Within HSE06 on r²SCAN geometries, an O atom (neighbours Ga at 1.85 Å (which has 4 O), Ga at 1.89 Å (4 O), Ga at 1.89 Å (3 O); 3.06 Å from the defect) at an O vacancy holding one H (charge 0; as H on metal; the missing O was bonded to 3 Ga; nearest metals Ga at 1.6 Å, Ga at 2.1 Å, Ga at 2.1 Å, Zn at 3.4 Å and Ga at 3.5 Å) in amorphous Ga-Zn oxide (Ga:Zn = 2:1) (remark: not checked against measurements; a learned potential made the glass; this form is never the stable one in HSE06) is found to have an isotropic ¹⁷O hyperfine constant a_iso of -73.1 MHz, a ¹⁷O hyperfine tensor eigenvalue closest to zero of -64.3 MHz, a ¹⁷O hyperfine principal value (intermediate in magnitude) of -64.7 MHz and a principal value of A(¹⁷O) with the largest magnitude of -90.2 MHz.

An O atom (neighbours Zn at 1.97 Å (which has 3 O), Zn at 2.03 Å (4 O), In at 2.17 Å (5 O), In at 2.43 Å (4 O); 3.01 Å from the defect) at an O vacancy (charge +1; the missing O was bonded to 1 In and 2 Zn; nearest metals Zn at 1.9 Å, In at 2.0 Å, Zn at 2.4 Å, Zn at 2.8 Å and In at 3.4 Å) in amorphous In-Ga-Zn oxide (In:Ga:Zn = 1:1:2) was studied in HSE06 on r²SCAN geometries (remark: not checked against measurements; a learned potential made the glass; this form is never the stable one in HSE06), where its isotropic ¹⁷O hyperfine constant a_iso equals -80.0 MHz, its ¹⁷O hyperfine tensor eigenvalue closest to zero equals -66.0 MHz, its ¹⁷O hyperfine principal value (intermediate in magnitude) equals -67.0 MHz and its principal value of A(¹⁷O) with the largest magnitude equals -106 MHz.